Calculated properties

AgAuS (space group C2/c, #15) was studied in rev-vdW-DF2, where its orientationally averaged effective hole mass (harmonic average) equals 0.301 m_e.
Within r²SCAN, Cd3SnTe3S (space group Cm, #8) is found to have an orientationally averaged effective hole mass (harmonic average) of 0.588 m_e.
α-AgGaO2 (space group R-3m, #166) (uniaxially strained by +1.6% along [0001]) was studied in GGA-PBEsol (remark: doubtful), where its orientationally averaged effective hole mass (harmonic average) equals 0.658 m_e.
Pb4S3Te (space group C2/m) (-0.75% uniaxial strain along [100]) was studied in r²SCAN (remark: doubtful), where its orientationally averaged effective hole mass (harmonic average) equals 0.154 m_e.
Within GGA-PBEsol, CaPtO3 (space group Cmcm, #63) (+1.5% [100]/[010] shear strain) (remark: doubtful) is found to have an orientationally averaged effective hole mass (harmonic average) of 1.982 m_e.
FrCrTe2 (space group R-3m, #166) was studied in HSE (remark: doubtful), where its orientationally averaged effective hole mass (harmonic average) equals 0.380 m_e.
hemusite (Cu6SnMoS8) (+1.8% [110]/[001] shear strain) was studied in GGA-PBEsol, where its orientationally averaged effective hole mass (harmonic average) equals 0.371 m_e, its energy difference ΔE with respect to the unstrained lattice equals 0.605 meV/atom and its stress in shear equals 0.560 GPa.
Within r²SCAN, AgCdSbS4 (space group I-4, #82) (fixed AgCdPS4 cell) is found to have an orientationally averaged effective hole mass (harmonic average) of 0.954 m_e, a G_Hill of 8.37 GPa, a Hill Young's modulus EH of 23.32 GPa, a C11 of 49.28 GPa and a C12 of 25.18 GPa.
ordered Sr2Zn0.5Cd0.5Si2OS6 (space group P-4, #81) was studied in r²SCAN (remark: doubtful), where its orientationally averaged effective hole mass (harmonic average) equals 1.322 m_e.
ordered Sn0.5Ge0.5Si2N4 (space group Pm, #6) (uniaxially strained by +1% along [100]) was studied in r²SCAN (remark: doubtful), where its orientationally averaged effective hole mass (harmonic average) equals 1.363 m_e.
Within r²SCAN, InSbTe2 (space group C2/m, #12) is found to have an orientationally averaged effective hole mass (harmonic average) of 0.368 m_e.
KTlAu2I4 (space group I222) (-2.4% biaxial strain in the (010) plane) was studied in GGA-PBEsol, where its orientationally averaged effective hole mass (harmonic average) equals 3.818 m_e, its energy difference ΔE with respect to the unstrained lattice equals 2.747 meV/atom and its average in-plane stress (σxx + σyy)/2 (tensile > 0) equals -0.488 GPa.
Within TASK, Ne (space group Im-3m, #229) (under biaxial strain of +3% in the (001) plane) (remark: doubtful) is found to have an orientationally averaged effective hole mass (harmonic average) of 7.749 m_e.
Within GGA-PBEsol, Ca2SeF2 (space group P-3m1, #164) (fixed Ca2SF2 cell) (remark: doubtful) is found to have an orientationally averaged effective hole mass (harmonic average) of 0.826 m_e.
C10H8BrN3O2 (space group P21/m) (+1% biaxial strain in the (001) plane) was studied in HSE06+D3(BJ) (remark: doubtful: the k-points may have missed a band edge, or a crossing of bands), where its orientationally averaged effective hole mass (harmonic average) equals 4.484 m_e.
Within TASK, Nb3VO10 (space group Pm, #6) is found to have an orientationally averaged effective hole mass (harmonic average) of 2.157 m_e.